With r2SCAN+rVV10, we obtain for rock-salt SrO with 4 Ba for Sr in 16 formula units (one quasi-random cell, stress-free, space group P1, pseudocubic axes a ≤ b ≤ c) (remark: not checked against measurements; includes local shifts around the defects) a polar displacement parallel to a averaged over strontium sites of 0.000 angstrom, a mean Sr polar displacement along the b axis of 0.001 angstrom, a mean polar off-centring of strontium along the c axis of 0.000 angstrom and an ionic dipole moment per unit volume from formal charges of 0.1 μC/cm2.